SCAN predicts that SnZnO2 (space group P4mm) (remark: doubtful: it includes the strain energy of another functional's geometry) has a formation energy per atom of -1.25 eV/atom.
revPBE+D3(BJ) predicts that InGaP2 (indium gallium phosphide) (space group P3m1) has a volume of 22.4 Å3/atom.
GGA-PBEsol predicts that CaMgTe4 (calcium magnesium telluride) (space group P2_1/c) has an orientationally averaged effective hole mass (harmonic average) of 0.372 m₀, a VRH shear modulus G of 18.18 GPa and a Hill Young's modulus EH of 46.95 GPa.
SevenNet-0 (machine-learned potential) gives TaMoW2 intermetallic (space group F-43m) (at the lattice parameters of TaNbW2) a lowest optical phonon frequency at Γ (imaginary shown as negative) of 60.98 cm-1.
GGA-PBE predicts that Sr2HfSnO6 (strontium hafnium tin oxide) (space group C2/m) (biaxially strained by +2% in the (001) plane) has a largest Hf–ligand distance in the first coordination shell of 2.104 Å and an ε⊥ (normal to the (001) plane) of -1.376 %.
r²SCAN predicts that LiIrGa2 (space group Fm-3m) (-3% biaxial strain in the (001) plane) has a near-Fermi-level density of states (DOS, window half-width ≈ 0.2 eV) of 0.357 states/eV per atom, a ⟨vF⟩ of 8.383 10⁵ m/s and an average of the two in-plane principal stresses (tension taken as positive) of -0.879 GPa.
GGA-PBEsol gives cobalt monosilicide (space group Fm-3m) a ρ of 5.899 g/cc, an average nearest-neighbor distance of 2.305 Å, a cell length a of 4.610 Å and a minimum Co–neighbor distance d_min of 2.305 Å. Experiment gives CoSi (P213) a density of 6.56 g/cm³ (300 K).
GGA-PBEsol gives Sc2InGaO6 (space group R3) (-2.25% biaxial strain in the (0001) plane, other dimensions held) a CBM effective mass of 0.50 m₀.
rev-vdW-DF2 gives WMoO6 (space group P21/m) (-0.75% biaxial strain in the (001) plane) a calculated Eg of 0.92 eV.
GGA-PBE predicts that PdNiIn3 intermetallic (space group P3m1) (-0.75% uniaxial deformation along [11-20]) has a volume of 19.7 Å3/atom.
BLYP predicts that Heusler SnFeRu2 (remark: doubtful) has a near-Fermi-level density of states (DOS, window half-width ≈ 0.2 eV) of 0.555 states/eV per atom and a spin polarization ratio near the Fermi energy of 52.74 %.
GGA-PBEsol predicts that NiRh2 intermetallic (space group Immm) has a near-Fermi-level density of states (DOS, window half-width ≈ 0.2 eV) of 1.680 states/eV per atom and a ⟨vF⟩ of 2.755 10⁵ m/s.
PBEsol+D3(BJ) gives In3GaSe2S2 (space group R3m) a CBM effective mass of 0.13 m₀.
WC gives an isolated sheet of InGaSe2 (indium gallium selenide) (at the lattice parameters of InGaS2) (remark: doubtful) a VBM depth below vacuum of 5.66 eV.
GGA-PBE gives ZrNb3C4 (zirconium niobium carbide) (space group R-3m) (biaxially strained by +1.5% in the (0001) plane) a volume of 11.9 Å3/atom.
WC predicts that FeCoPtNi intermetallic (space group Pmmm) has a near-Fermi-level density of states (DOS, window half-width ≈ 0.2 eV) of 0.716 states/eV per atom, a ⟨vF⟩ of 3.440 10⁵ m/s, a spin polarization ratio near the Fermi energy of -50.60 % and a highest spin magnetic moment among all atomic sites of 2.927 Bohr magnetons.
PET-MAD-S 1.6 (machine-learned potential) gives SrGaAl2Si (strontium gallium aluminum silicide) (space group P-3m1) an elastic constant C44 of 17.86 GPa, a Poisson's ratio (Voigt–Reuss–Hill average) of 0.317, a longitudinal sound velocity vl (polycrystalline) of 4.970 km/s, a S-wave velocity of the polycrystalline material of 2.572 km/s and a θD from the mean sound velocity of 300.3 K.
GGA-PBEsol gives SnGe (space group Pmma) (+1.6% uniaxial strain along [100]) a volume of 28.8 Å3/atom.
GGA-PBEsol predicts that Ta2ZrC3 (tantalum zirconium carbide) (space group Immm) has a formation energy per atom of -0.79 eV/atom.
LDA predicts that Ag3Ni intermetallic (space group Pm-3m) has a ⟨vF⟩ of 5.281 10⁵ m/s.
GGA-PBEsol predicts that MgZn3O4 (magnesium zinc oxide) (space group P3m1) (+2.4% (11-20) biaxial strain, out-of-plane dimension fixed) has an energy relative to the unstrained structure of 12.26 meV/atom and an average of the two in-plane principal stresses (tension taken as positive) of 6.631 GPa.
SCAN predicts that Zr5HfC3N3 (space group Cm) has a near-Fermi-level density of states (DOS, window half-width ≈ 0.4 eV) of 0.227 states/eV per atom.
HSE gives ZnO (space group Fm-3m) (on the lattice of NiO) a calculated direct band gap of 5.070 eV. As measured, unstrained ZnO (wurtzite, P63mc) has a band gap of 3.37 eV (bulk).
HSE predicts that Pb2AsVO6 (space group P4/mmm) has a calculated Eg of 0.00 eV.